Computed values

Compound	Symmetry	Method	Result
CsBrF4	C2/c	r2SCAN meta-GGA	hole mass (along c) 4.5 m_e; hole mass (along b) 14 m_e
IrSrGe2	#63	r2SCAN meta-GGA	elastic constant (C11) 136 GPa; elastic constant (C12) 55.8 GPa; elastic constant (C13) 60.2 GPa; elastic constant (C22) 171 GPa; elastic constant (C23) 91.5 GPa; elastic constant (C33) 119 GPa
Pd3Cu3Se8	#166	r2SCAN meta-GGA	mean Bader basin volume (Cu) 14.0 Å³; mean Bader basin volume (Pd) 15.6 Å³; mean Bader basin volume (Se) 24.1 Å³
NpNi2K2S4	#12	r2SCAN meta-GGA	sizes of spin moments (with spin-orbit coupling, Ni) 0.87 μB; sizes of spin moments (with spin-orbit coupling, Np) 2.87 μB